At the B1WC level, RuAsS (P2₁/c) (at the lattice parameters of RuAsSe) shows a calculated smallest direct gap of 1.930 eV. At the HSE level, Ga₃AlP₂As₂ (P3m1) (+1.6% uniaxial deformation along [11̄00]) shows a calculated smallest direct gap of 1.695 eV. According to HSE, MgCd4Te5 (I-4m2) has a calculated smallest direct gap of 1.807 eV. At the r²SCAN level, AgLiMgO₂ (C2/m) shows a calculated smallest direct gap of 1.405 eV. According to OFR2, Ca₂ZnO₂Br₂ (C2/m) has a calculated smallest direct gap of 4.108 eV. According to r²SCAN, RbGaBr3 (C2/m) has a calculated smallest direct gap of 3.523 eV. According to DD-PBE0, BaBi2Al2O7 (R32) (+1.5% biaxial strain in the (0001) plane) has a calculated smallest direct gap of 5.922 eV. At the HSE level, K3Nb2BiO9 (P-3m1) shows a calculated smallest direct gap of 3.167 eV. At the HSE level, GaSiO₃ (P3̄1m) (sheared by +0.75% between the [0001] and [112̄0] axes) shows a calculated smallest direct gap of 5.444 eV. At the HSE level, zirconium orthogermanate (I4₁/a) (+1.5% (001) biaxial strain, out-of-plane dimension fixed) shows a calculated smallest direct gap of 5.700 eV, an energy relative to the unstrained cell of 8.622 meV/atom and a mean in-plane stress, positive in tension of 8.574 GPa. At the DFT-LDA level, Cu₂CdTiS₄ (I4̄2m) (uniaxially strained by -1.5% along [100], zero transverse strain) shows a calculated smallest direct gap of 0.814 eV. At the N12-SX level, YScGa₂N₄ (C2/m) shows a calculated smallest direct gap of 2.832 eV. At the DD-RSH-CAM level, magnesium carbodiimide (Pnma) (at 3 gigapascals) shows a calculated smallest direct gap of 7.204 eV. At the DSH level, Cu₂Al₂S₃Te (C2) shows a calculated smallest direct gap of 2.943 eV. At the HSE level, In₄AlAs₅ (R3m) shows a calculated smallest direct gap of 0.713 eV. According to GGA-PBEsol, Sc₂GaN₃ (I4/mmm) (under biaxial strain of +2% in the (001) plane) has a calculated smallest direct gap of 0.440 eV.